Computed values

| formula | space group | case | functional | remark | mean electron effective mass [electron masses] | lab value |
|---|---|---|---|---|---|---|
| cubic PdRb2Cl6 | Fm-3m, No. 225 | cell parameters taken from Cs2PdCl6 | PBE | - | 1.10 | - |
| monoclinic WAs2O7 | P21/c, No. 14 | - | r2SCAN | - | 1.16 | - |
| tetragonal Sn2LaKO6 | I-42m, No. 121 | - | PBE | - | 0.31 | - |
| defect chalcopyrite In2CdTe4 | - | - | PBEsol | - | 0.08 | electron mass 0.15 m_e (approximate, nearly independent of composition across the CdIn2Se4-In2CdTe4 alloys, thermoelectric power) |
| hexagonal GaInSc2O6 | P-6m2, No. 187 | - | PBEsol | - | 0.39 | - |
| trigonal Ta2Zn4O9 | P-3c1, No. 165 | under biaxial strain of -1.5% in the (0001) plane, other dimensions fixed | LDA | - | 0.57 | - |
| rhombohedral ZnCdTe2 | R3m, No. 160 | under biaxial strain of +2% in the (0001) plane, other dimensions fixed | PBE | - | 0.06 | - |
| trigonal GaYO3 | P3m1, No. 156 | - | RPBE | doubtful: it relaxed to a cell whose proportions differ from the given one's by over 8% | 0.30 | - |
| rhombohedral Mg2PCl | R3m, No. 160 | - | PBE+D3(BJ) | doubtful: the gap is so narrow that the bands may be inverted | 0.19 | - |
| monoclinic Mo2W2S7Se | Pm, No. 6 | -1.5% equibiaxial strain in (001) | r2SCAN | doubtful | 0.59 | - |
| tetragonal TaGaCaSrO6 | I-4, No. 82 | - | PBEsol | doubtful | 1.96 | - |
| CdMg4SSe4 | Imm2 | - | PBEsol | - | 0.19 | - |
| monoclinic Al7GaAs4Sb4 | Cm, No. 8 | - | MS2 | - | 0.17 | - |
| NaZnHBr2 | Pmmm | at 10 GPa | PBEsol | - | 0.64 | - |
| monoclinic BaPO3 | P21/c, No. 14 | - | PBEsol | doubtful | 1.73 | - |
| rhombohedral Zn4MgS5 | R3m, No. 160 | +3% equibiaxial strain in (0001) | PBE | - | 0.18 | - |
| HfPtSn | F-43m | - | PBE | - | 0.75 | - |
| tetragonal TiHfS4 | P-4m2, No. 115 | - | PBEsol | doubtful: the gap is so narrow that the bands may be inverted | 0.10 | - |
| monoclinic Ge2Sc2Se2Te3 | Cm, No. 8 | - | PBEsol | - | 0.61 | - |
| orthorhombic SnMnCs2Te4 | Fddd, No. 70 | +3.6% [010] uniaxial strain | r2SCAN | - | 0.31 | - |
| ScSi2NbO8 | I-4m2 | - | PBEsol | - | 1.87 | - |
| PbHgS2 | P3m1 | on the lattice of PbCdS2 | mBJ | - | 0.31 | - |
| monoclinic Ga2GeSiO7 | Cm, No. 8 | cell parameters taken from In2GeSiO7 | PBE | - | 0.24 | - |
| α-WO3 | P4/nmm, No. 129 | under biaxial strain of -3% in the (001) plane, other dimensions fixed | PBEsol | doubtful | 0.24 | unstrained WO3 (P21/c): electron mass 0.9 m_e (298 K, approximate value) |
| ScAlN2 | P4/mmm | +0.8% biaxial strain in the (110) plane | LDA | - | 0.18 | - |
| HfZrN2O | Cm | - | PBEsol | doubtful | 1.64 | - |
| orthorhombic AlInMgO4 | Imma, No. 74 | - | r2SCAN | - | 0.32 | - |
| ReVS4 | - | two-dimensional crystal | GLLB-SC | - | 0.51 | - |
| ScInTiSiO7 | P1 | - | PBEsol | - | 0.92 | - |
| orthorhombic In2Sc2YN5 | Imm2, No. 44 | - | LDA | - | 0.27 | - |
| orthorhombic Zr2LaCsO6 | Amm2, No. 38 | -2% [010] uniaxial strain | r2SCAN | - | 0.68 | - |
| Sr2SI2 | Ibam | - | PBE | - | 0.33 | - |